Calculated properties

According to HSE06, Fe on Ba's site in tetragonal BaTiO3 (space group P4mm) (remark: the perfect host is probably unstable at 0 K; this charge state isn't settled) has a r$_{min}$(Fe–O), charge state q = -2 of 2.02 angstrom and a displacement of Fe from the lattice site in charge state -2 of 1.16 angstrom.